| Formula | Case | Theory | Remark | ΔE relative to on-surface N [eV] |
|---|---|---|---|---|
| N at a subsurface interstitial site of Ru(101̄0) | least strongly bound atom of the N adlayer (10.1 nm⁻², 7 per cell), lowest-energy site at a depth of 2.15 to 4.3 Å, other adatoms remaining on the surface | r²SCAN+rVV10 on rescaled rev-vdW-DF2 geometries | the same calculation in rev-vdW-DF2 missed its lab check on pure metals; reference state: metastable, as a structure with two adatoms bonded lies lower | 1.64 |